Q: What does DFT-PBE give for CsKIBr (space group Pmma)?
A: The net magnetic moment is 0.00 μB per atom.

Task: estimate the DFT-HSE06 result for SrGd2Fe2O7 (space group P42/mnm).
Answer: net magnetic moment 0.00 μB per atom

Task: estimate the r²SCAN+rVV10 result for MgAl2SnAs4 (space group I-4).
Answer: net magnetic moment 0.00 μB per atom

Task: estimate the r²SCAN+D4 result for Bi2AlTe2BrCl4 (space group C2/c).
Answer: net magnetic moment 0.00 μB per atom